Simulation summary

ωB97M-V/SMD//B3LYP-D4 run on aqueous cleavage of the Si-O bond of Si(OSiH3)2(SiH3)-OSiH3 (a cluster model of silicon's native oxide) by water (helped by H3PO4), 3 extra explicit H2O, [etchant] = 1 M, associative alternative to the lowest pathway found (remark: this method missed its lab check) finished: largest free energy barrier at 25 °C measured from the reactants or any preceding minimum = 97.9 kJ mol⁻¹
r²SCAN-D4/SMD//B3LYP-D4 run on the aqueous cleavage of the Si-O bond of SiF3-OB(OH)3⁻ (a cluster model of borosilicate glass) by OH⁻, 3 further explicit waters, etchant at 1 mol/L, associative path (remark: this method missed its lab check; continuum solvation is poor at so high a charge) finished: largest free energy barrier at 25 °C measured from the reactants or any preceding minimum = 52.9 kJ mol⁻¹, base-10 logarithm of the per-bond Eyring rate in s⁻¹ at 25 °C and an etchant concentration of 1 mol L⁻¹ = 3.5
ωB97M-V/C-PCM//B3LYP-D4 run on aqueous-phase scission of the germanium–oxygen bond in Ge(OH)F₂-OGe(OH)₃ (a molecular model for GeO₂) by the OH⁻ ion, 3 extra explicit H2O, [etchant] = 1 M, associative alternative to the lowest pathway found (remark: this method missed its lab check) finished: largest free energy barrier at 25 °C measured from the reactants or any preceding minimum = 59.5 kJ mol⁻¹
LC-ωPBE-D3(BJ)/SMD//B3LYP-D4 run on Si–O bond cleavage in Si(OH)F₂-OSiH₃ (a cluster model of SiO₂) by HF in aqueous solution, microsolvated by 3 extra waters, 1 mol/L etchant, associative route (remark: this method missed its lab check) finished: largest free energy barrier at 25 °C measured from the reactants or any preceding minimum = 38.4 kJ mol⁻¹, base-10 logarithm of the per-bond Eyring rate in s⁻¹ at 25 °C and an etchant concentration of 1 mol L⁻¹ = 6.1
PBE0-D3(BJ)/SMD//B3LYP-D4 run on aqueous cleavage of the B-N bond of B(OH)2-NHBH2 (a cluster model of boron nitride) by acid hydrolysis with H3O⁺, 3 extra explicit H2O, [etchant] = 1 M, associative alternative to the lowest pathway found (remark: this method missed its lab check; probably too high, as the hydronium must stay beside the bond) finished: largest free energy barrier at 25 °C measured from the reactants or any preceding minimum = 102.9 kJ mol⁻¹
LC-ωPBE-D3(BJ)/SMD//B3LYP-D4 run on aqueous PO(OH)₂-OPO(OH)₂ + H₃O⁺ reaction (acid hydrolysis of the P–O bond, cluster model of phosphosilicate glass), microsolvated by 3 extra waters, 1 mol/L etchant, associative route (remark: this method missed its lab check; probably too high, as the hydronium must stay beside the bond) finished: largest free energy barrier at 25 °C measured from the reactants or any preceding minimum = 83.5 kJ mol⁻¹, base-10 logarithm of the per-bond Eyring rate in s⁻¹ at 25 °C and an etchant concentration of 1 mol L⁻¹ = -1.8
LC-ωPBE-D3(BJ)/SMD//B3LYP-D4 run on Si(NH₂)₂F-NHSiH₃ + H2O reaction in aqueous solution (Si–N cleavage, silicon nitride cluster model), 1 further explicit water, in pure water, associative path (remark: this method missed its lab check; ωB97M-V's Si-N barriers are far below those from measured etch rates) finished: largest free energy barrier at 25 °C measured from the reactants or any preceding minimum = 68.9 kJ mol⁻¹, decadic logarithm of the Eyring–Polanyi rate per bond in s⁻¹ at 25 °C in neat water = 0.7
r²SCAN-D4/SMD//B3LYP-D4 run on Si–Ge bond oxidation by aqueous H₂O₂/HCl in the Si(GeH₃)(OH)₂-GeH₃ cluster model of SiGe, 3 additional explicit water molecules, 1 M preassociated etchant, stepwise oxidation (remark: this method missed its lab check; ωB97M-V's barriers for Ge and SiGe are far above those from measured etch rates) finished: largest free energy barrier at 25 °C measured from the reactants or any preceding minimum = 50.8 kJ mol⁻¹, lg(k/s⁻¹) per bond from Eyring theory at 25 °C and c(preassociated etchant) = 1 mol/L = 3.9
LC-ωPBE-D3(BJ)/SMD//B3LYP-D4 run on aqueous cleavage of the Ga-O bond of Ga(OH)2(H2O)-OZn(OH)(H2O)2 (a cluster model of an oxide of In, Ga, Zn or Sn, such as IGZO or ITO) by HF with H3O⁺, 3 extra explicit H2O, [preassociated etchant] = 1 M, via initial coordination of the entering group to the metal (remark: this method missed its lab check; the metal has fewer neighbors than in many solids, so may react far more easily than its film; the metal may hold too few waters; ωB97M-V's barriers on metals are below measured ones; forms with a further bridge, which can be much lower, were left out) finished: largest free energy barrier at 25 °C measured from the reactants or any preceding minimum = 61.7 kJ mol⁻¹, lg(k/s⁻¹) per bond from Eyring theory at 25 °C and c(preassociated etchant) = 1 mol/L = 2.0
PBE0-D3(BJ)/SMD//B3LYP-D4 run on aqueous cleavage of the Si-Si bond of Si(SiH3)(PH2)(OH)-SiH3 (a cluster model of silicon with phosphorus) by water, associative reaction in pure water with 3 more waters included explicitly (remark: this method missed its lab check) finished: largest free energy barrier at 25 °C measured from the reactants or any preceding minimum = 105.1 kJ mol⁻¹, decadic logarithm of the Eyring–Polanyi rate per bond in s⁻¹ at 25 °C in neat water = -5.6
LC-ωPBE-D3(BJ)/SMD//B3LYP-D4 run on the aqueous cleavage of the Si-N bond of Si(CH3)3-NHSiH3 (a cluster model of SiCN) by acid hydrolysis with H3O⁺, 3 further explicit waters, etchant at 1 mol/L, an alternative to the lowest path found, direct path with no adduct (remark: this method missed its lab check; ωB97M-V's Si-N barriers are far below those from measured etch rates) finished: largest free energy barrier at 25 °C measured from the reactants or any preceding minimum = 37.6 kJ mol⁻¹
PBE0-D3(BJ)/SMD//B3LYP-D4 run on reaction of NH₂OH, via its O atom, with the Ga₂O₃ cluster model Ga(OH)₂(H₂O)-OGa(OH)₂(H₂O) that breaks the Ga–O bond in aqueous solution, 3 additional explicit water molecules, 1 M etchant, pathway in which the metal first binds the incoming group (remark: this method missed its lab check; the metal has fewer neighbors than in many solids, so may react far more easily than its film; the metal may hold too few waters; ωB97M-V's barriers on metals are below measured ones; forms with a further bridge, which can be much lower, were left out) finished: largest free energy barrier at 25 °C measured from the reactants or any preceding minimum = 41.0 kJ mol⁻¹, base-10 logarithm of the per-bond Eyring rate in s⁻¹ at 25 °C and an etchant concentration of 1 mol L⁻¹ = 5.6
ωB97M-V/C-PCM//B3LYP-D4 run on SiF₃-NHSiH₃ + H2O reaction in aqueous solution (Si–N cleavage, silicon nitride cluster model), associative reaction in pure water with 3 more waters included explicitly (remark: this method missed its lab check; ωB97M-V's Si-N barriers are far below those from measured etch rates) finished: largest free energy barrier at 25 °C measured from the reactants or any preceding minimum = 31.2 kJ mol⁻¹, decadic logarithm of the Eyring–Polanyi rate per bond in s⁻¹ at 25 °C in neat water = 7.3
ωB97M-V/SMD//B3LYP-D4 run on H₃PO₄-facilitated splitting of the Si–N linkage of Si(NH₂)(OH)₂-NHSiH₃ (a molecular model of silicon nitride) by water in aqueous media, microsolvated by 3 extra waters, 1 mol/L etchant, associative route (remark: this method missed its lab check; probably overstates the barrier, as another protonated group would leave first; ωB97M-V's Si-N barriers are far below those from measured etch rates) finished: overall free-energy barrier ΔG‡ (25 °C, largest climb from the reactants or any earlier minimum, even an off-pathway one) = 45.1 kJ mol⁻¹, base-10 logarithm of the per-bond Eyring rate in s⁻¹ at 25 °C and an etchant concentration of 1 mol L⁻¹ = 4.9
LC-ωPBE-D3(BJ)/SMD//B3LYP-D4 run on aqueous-phase scission of the germanium–tin bond in Ge(OH)₃-SnH₃ (a molecular model for GeSn) by the HF₂⁻ ion, microsolvated by 3 extra waters, 1 mol/L etchant, associative route (remark: this method missed its lab check) finished: largest free energy barrier at 25 °C measured from the reactants or any preceding minimum = 130.7 kJ mol⁻¹, base-10 logarithm of the per-bond Eyring rate in s⁻¹ at 25 °C and an etchant concentration of 1 mol L⁻¹ = -10.1
DLPNO-CCSD(T)/CBS//B3LYP-D4 plus ωB97M-V/SMD solvation run on aqueous-phase scission of the gallium–phosphorus bond in Ga(OH)₂(H₂O)-PH₂ (a molecular model for GaP) by the OH⁻ ion, no further explicit waters, etchant at 1 mol/L, hydrolysis (remark: this method missed its lab check; the metal has fewer neighbors than in many solids, so may react far more easily than its film; the metal may hold too few waters; with so few waters the separated reactants lie too high, so the etchant seems too reactive; ωB97M-V's barriers on metals are below measured ones) finished: largest free energy barrier at 25 °C measured from the reactants or any preceding minimum = 99.8 kJ mol⁻¹, base-10 logarithm of the per-bond Eyring rate in s⁻¹ at 25 °C and an etchant concentration of 1 mol L⁻¹ = -4.7
ωB97M-V/SMD//B3LYP-D4 run on hydrolytic cleavage of the scandium–nitrogen bond of the ScN model compound Sc(OH)₂(H₂O)-NHSc(OH)₂(H₂O) by H₃O⁺ in aqueous acid, explicit solvation by 3 extra waters, 1 molar etchant, hydrolytic mechanism (remark: this method missed its lab check; the metal has fewer neighbors than in many solids, so may react far more easily than its film; the metal may hold too few waters; ωB97M-V's barriers on metals are below measured ones; forms with a further bridge, which can be much lower, were left out) finished: largest free energy barrier at 25 °C measured from the reactants or any preceding minimum = 59.9 kJ mol⁻¹, base-10 logarithm of the per-bond Eyring rate in s⁻¹ at 25 °C and an etchant concentration of 1 mol L⁻¹ = 2.3
ωB97M-V/C-PCM//B3LYP-D4 run on Si–O bond cleavage in Si(OSiH₃)(OH)F-OSiH₃ (a cluster model of SiO₂) by HF in aqueous solution, microsolvated by 3 extra waters, 1 mol/L etchant, associative route (remark: this method missed its lab check) finished: largest free energy barrier at 25 °C measured from the reactants or any preceding minimum = 51.8 kJ mol⁻¹, base-10 logarithm of the per-bond Eyring rate in s⁻¹ at 25 °C and an etchant concentration of 1 mol L⁻¹ = 3.7
LC-ωPBE-D3(BJ)/SMD//B3LYP-D4 run on the aqueous cleavage of the Sc-O bond of Sc(OH)2(H2O)-OSc(OH)2(H2O) (a cluster model of Sc2O3) by H2O2 (keeping its O-O bond), 3 further explicit waters, etchant at 1 mol/L, a path on which the metal first binds the new group (remark: this method missed its lab check; the metal has fewer neighbors than in many solids, so may react far more easily than its film; the metal may hold too few waters; ωB97M-V's barriers on metals are below measured ones; forms with a further bridge, which can be much lower, were left out) finished: largest free energy barrier at 25 °C measured from the reactants or any preceding minimum = 43.2 kJ mol⁻¹, base-10 logarithm of the per-bond Eyring rate in s⁻¹ at 25 °C and an etchant concentration of 1 mol L⁻¹ = 5.2
DLPNO-CCSD(T)/CBS//B3LYP-D4 plus ωB97M-V/SMD solvation run on oxidative attack of H₂O₂ on the Si–Si bond of Si(SiH₃)₂(OH)–SiH₃ (a cluster representing silicon) in water, 3 additional explicit water molecules, 1 M etchant, stepwise oxidation (remark: this method missed its lab check) finished: largest free energy barrier at 25 °C measured from the reactants or any preceding minimum = 109.2 kJ mol⁻¹, base-10 logarithm of the per-bond Eyring rate in s⁻¹ at 25 °C and an etchant concentration of 1 mol L⁻¹ = -6.3
ωB97M-V/SMD//B3LYP-D4 run on HCl attack on GeH₃-OH in water with cleavage of the Ge-O bond, explicit solvation by 3 extra waters, 1 molar etchant in preassociated form, associative channel (remark: this method missed its lab check) finished: largest free energy barrier at 25 °C measured from the reactants or any preceding minimum = 26.4 kJ mol⁻¹, lg(k/s⁻¹) per bond from Eyring theory at 25 °C and c(preassociated etchant) = 1 mol/L = 8.2
LC-ωPBE-D3(BJ)/SMD//B3LYP-D4 run on the aqueous oxidation of the Ge-H bond of Ge(SiH3)(OH)2-H (a cluster model of SiGe) by H2O2, 3 further explicit waters, etchant at 1 mol/L, one-step oxidation (remark: this method missed its lab check; B3LYP-D4 and ωB97M-V disagree, so the saddle may be misplaced; ωB97M-V's barriers for Ge and SiGe are far above those from measured etch rates) finished: largest free energy barrier at 25 °C measured from the reactants or any preceding minimum = 188.4 kJ mol⁻¹, base-10 logarithm of the per-bond Eyring rate in s⁻¹ at 25 °C and an etchant concentration of 1 mol L⁻¹ = -20.2
LC-ωPBE-D3(BJ)/SMD//B3LYP-D4 run on Ga–N bond cleavage in GaCl₂(H₂O)-NH₂ (a cluster model of GaN) by HCl in aqueous solution, 3 extra explicit H2O, [preassociated etchant] = 1 M, via initial coordination of the entering group to the metal (remark: this method missed its lab check; the metal has fewer neighbors than in many solids, so may react far more easily than its film; the metal may hold too few waters; ωB97M-V's barriers on metals are below measured ones) finished: largest free energy barrier at 25 °C measured from the reactants or any preceding minimum = 54.3 kJ mol⁻¹, lg(k/s⁻¹) per bond from Eyring theory at 25 °C and c(preassociated etchant) = 1 mol/L = 3.3
ωB97M-V/C-PCM//B3LYP-D4 run on the aqueous cleavage of the Si-N bond of SiH3-NHSiH3 (a cluster model of hydrogen-rich nitride or polysilazane) by OH⁻, 3 further explicit waters, etchant at 1 mol/L, an alternative to the lowest path found, associative path (remark: this method missed its lab check; the vibrations don't confirm a saddle; ωB97M-V's Si-N barriers are far below those from measured etch rates) finished: largest free energy barrier at 25 °C measured from the reactants or any preceding minimum = 49.6 kJ mol⁻¹